Simulation summary

With RPBE//rev-vdW-DF2, we obtain for the reaction CCCHCHCC* → CCHCHCC* + C* on Mo(110) (remark: not checked against measurements) a reaction energy relative to isolated adsorbed species, without coadsorbate interactions of 0.11 eV. With rev-vdW-DF2, we obtain for the reaction Ru(dmpd)2* → Ru(dmpd)* + dmpd* on Ru(0001) (dmpd: 2,4-dimethylpentadienyl) (remark: this method puts whole depositions too far uphill) a reaction energy relative to isolated adsorbed species, without coadsorbate interactions of -3.36 eV.